With DFT-r2SCAN, we obtain for an O atom (bonded to 1 In and 2 Ga; to 2 In and 1 Ga without the defect; 3.96 Å from the defect) at an O vacancy (charge +2; the missing O was bonded to 2 In, 1 Ga and 1 Zn; nearest metals Zn at 2.0 Å, In at 2.4 Å, Ga at 2.6 Å, In at 2.8 Å and Zn at 3.2 Å) in amorphous InGaZnO4 generated with a cooling rate of 3 K/ps (remark: such values missed their lab check; a learned potential made the glass) a C_Q(¹⁷O) of 3.49 MHz and a ηQ of 0.52.